DFT results

single Nb atom adsorbed on clean TiC(100)
functional: r2SCAN+rVV10
shortest distance to an C atom at the most stable adsorption site: 2.02 angstrom
height above the topmost atom of the clean surface at the most stable adsorption site: 1.73 angstrom
Bader charge at the most stable site: 0.81 e
abs(ms) of the adatom from Hirshfeld partitioning, lowest-energy adsorption site: 0.00 Bohr magnetons